Computed values

I [#71]
functional: r²SCAN+rVV10
450 nm reflectance: 36 %
550 nm reflectance: 61 %
633 nm reflectance: 64 %
650 nm reflectance: 64 %

Ca4InGeN2 [#38]
functional: r2SCAN meta-GGA
shear modulus G: 37.4 GPa
modulus of elasticity: 91.3 GPa
Poisson's ratio: 0.22
theoretical density: 3.77 g/cm^3
B: 53.7 GPa
A^U: 0.30

C24H24I6N12O2 [#2]
functional: r²SCAN+rVV10
energy above hull (E_hull): 254 meV atom⁻¹
E_coh: 4.68 eV atom⁻¹
theoretical density: 2.42 g/cm^3
ΔHf (incl. SOC): -0.075 eV atom⁻¹

BaFe(AsO4)2 [#12]
functional: HSE06 hybrid DFT
calculated bandgap: 1.69 eV

NiRu2IrAl4 [#166]
functional: r2SCAN meta-GGA
n(Al 3p) per atom summed over filled states: 2.1
Al 3p-band center vs. EF (occupied states): -4.44 eV

C13H16BNO2 [#15]
functional: r²SCAN+rVV10
magnitude of the O quadrupole coupling constant: 8.22 MHz
O NQR frequency ν_NQR (highest line): 2.44 MHz
N-site Vzz: -0.85 ×10²¹ V/m²
ηQ(N): 0.48
magnitude of the N quadrupole coupling constant: 0.420 MHz
N NQR frequency ν_NQR (highest line): 0.366 MHz

CaLa2CoO6 [#2]
functional: HSE06 hybrid DFT
max. abs. magnetic moment per Co atom (within atomic spheres): 1.02 μ_B

Li4CoPoO6 [#5]
functional: HSE06 hybrid DFT
max. abs. magnetic moment per Co atom (within atomic spheres): 2.63 μ_B

CaMgZn [#14]
functional: r2SCAN meta-GGA
Ca 3d contribution to N(EF) in states per eV per Ca atom: 0.68
Zn 3d contribution to N(EF) in states per eV per Zn atom: 0.006

Mg2HfRh3 [#164]
functional: r2SCAN meta-GGA
minimum magnesium–rhodium bond distance d_min: 2.67 Å
minimum hafnium–rhodium bond distance d_min: 2.71 Å

Ag2CuCl2F [#36]
functional: r²SCAN+rVV10
mean atomic volume: 17.9 Å3/atom

NiPtAl2 [#123]
functional: r2SCAN meta-GGA
Ni 3d contribution to N(EF) in states per eV per Ni atom: 0.58
Pt 5d contribution to N(EF) in states per eV per Pt atom: 0.29
Al 3p contribution to N(EF) in states per eV per Al atom: 0.25